Crystal & Symmetry & Case & Theory & Result \\
\hline
Mg3ZnO4 & Cm & bands: hse06, direction: fastest, kelvin: 300, field: 100, length: 50 & ensemble Monte Carlo (on r2SCAN's valleys corrected by HSE06) & electron peak velocity v_peak 2.56 10⁷ cm/s; electric field to reach 90% of the maximum electron drift velocity 430 kV/cm; electron drift velocity vd at E = 100 kV/cm 1.26 10⁷ cm/s; ensemble-averaged electron energy at a field strength of 100 kV/cm 0.057 eV; electron v_avg from x = 0 to 50 nm under an applied field of 100 kV/cm 1.18 10⁷ cm/s; MC-simulated electron mobility μn along the applied field 330 cm²/Vs \\
tetragonal Al₂CS & #122 & bands: hse06, direction: fastest, kelvin: 300, field: 100, length: 50 & ensemble Monte Carlo (on r2SCAN's valleys corrected by HSE06) & electron peak velocity v_peak 2.20 10⁷ cm/s; electric field to reach 90% of the maximum electron drift velocity 120 kV/cm; relative decrease in electron velocity between the peak-velocity field and twice that field 15 %; electron drift velocity vd at E = 100 kV/cm 1.88 10⁷ cm/s; ensemble-averaged electron energy at a field strength of 100 kV/cm 0.109 eV; electron v_avg from x = 0 to 50 nm under an applied field of 100 kV/cm 1.74 10⁷ cm/s \\